Task: estimate the PET-OMat-S+D3(BJ) (machine-learned potential) result for ZrSSe (C2/m, no. 12) (uniaxially strained by +1.5% along [010], zero transverse strain).
Answer: E_strain 1.909 meV/atom and longitudinal stress in uniaxial tension (+) or compression (−) 1.744 GPa